Simulation summary

The band of the Si-H stretch of SiH3 bonded to O (2 modes per cell) at the reacting site after the step Hf-O-H* + SiH3(NiPr2) → Hf-O-SiH3* + HNiPr2 (earlier: HfCl4 binds at O-H and loses Cl as HCl, then H2O replaces the grafted group's Cl with OH, releasing HCl (three times)) on α-cristobalite SiO2(101) with 4.9 single silanols per nm² (1.6 nm² cell) was studied in DFT (PBEsol) (remark: such values missed their lab check in r2SCAN+rVV10; the product may have lower forms), where its harmonic vibrational frequency (intensity-weighted average) equals 2154 cm-1. Within r2SCAN+rVV10, a gain peak (mostly the C-H stretch of CH3 bonded to N) in the infrared difference spectrum (after less before, reacting groups only, field normal to the surface, 20 cm-1 line width) of the step N-H* + SiMe2(NMe2)2 → N-SiMe(NMe2)2* + CH4 on β-Si3N4(0001) with 6.0 NH2 and 6.0 NH per nm² (1.5 nm² cell) (remark: such values missed their lab check in r2SCAN+rVV10; the product may have lower forms) is found to have a harmonic vibrational frequency of 2923 cm-1. Within rev-vdW-DF2, the band of the Si-Si stretch of SiH3 bonded to Si (mixed with the motion of the slab's own bonds; one mode per cell) at the reacting site after the step SiH4(g) → SiH3* + H* (at an adatom and the nearest rest atom (bare Si and bare Si)) on clean Si(111)-2×2 with adatoms (1.5 nm² cell) (remark: the product may have lower forms) is found to have a harmonic vibrational frequency of 443 cm-1. Within DFT (PBEsol), the band of the antisymmetric Hf-O stretch of O bonded to three Hf (mixed with the bend of OH bonded to two Hf; skeletal bend at Hf bonded to seven O; one mode per cell) at the reacting site after the step O-HfCl3* + H2O → O-HfCl2(OH)* + HCl (earlier: HfCl4 binds at O-H and loses Cl as HCl) on OH-covered monoclinic HfO2(-111) (2.3 terminal OH nm⁻², 2.3 bridging OH nm⁻²) (1.3 nm² cell) (remark: such values missed their lab check in r2SCAN+rVV10; the product may have lower forms) is found to have a harmonic vibrational frequency of 696 cm-1. The band of the O-H stretch of OH bonded to two Al (one mode per cell) at the reacting site after the step O-H* + O-MoF5* → (O)2MoF4* + HF (earlier: MoF6 binds at O-H and loses F as HF) on α-Al2O3(0001) (hydroxylated, bridging OH: 15.3 nm⁻²) (1.4 nm² cell) was studied in DFT (PBEsol) (remark: such values missed their lab check in r2SCAN+rVV10; the product may have lower forms), where its harmonic vibrational frequency equals 3714 cm-1. The chlorine–silicon complex (Cl(C)–Si(C)) in 4H-silicon carbide (P63mc) (4H polytype, charge +3, C1 symmetry, local vibrational mode: the highest of 2, in a phonon gap) was studied in PBEsol at r2SCAN's lattice (remark: its lab check passed, but had no case like this), where its harmonic frequency equals 677 cm-1.